First-principles data

Within DFT-r2SCAN, Br1 Cl7 O4 Pd8 (P1, No. 1) is found to have a ρ of 5.13 g/cm³, an energy relative to competing phases of 28 meV/atom and an atomization energy per atom of 3.32 eV/atom.
Within DFT-r2SCAN, Mn1 S3 V1 (P2_1/m, No. 11) is found to have a ρ of 3.82 g/cm³, an energy relative to competing phases of 40 meV/atom, an atomization energy per atom of 4.39 eV/atom and a density of states at the Fermi level of 0.34 per eV per atom.
Within r²SCAN+rVV10, Ge1 O4 Sn3 (R3, No. 146) is found to have a ρ of 5.98 g/cm³, an energy relative to competing phases of 125 meV/atom and an atomization energy per atom of 4.57 eV/atom.
Ag8SF6 (R-3) was studied in DFT-r2SCAN, where its ρ equals 7.02 g/cm³, its energy relative to competing phases equals 11 meV/atom and its atomization energy per atom equals 3.05 eV/atom.